Computed values

Task: estimate the HSE06+D3(BJ) result for C$_{10}$H$_{2}$I$_{2}$O$_{2}$S$_{2}$ (space group P2$_{1}$/c) (under 1.5 GPa pressure).
Answer: theoretical bandgap energy 1.4 eV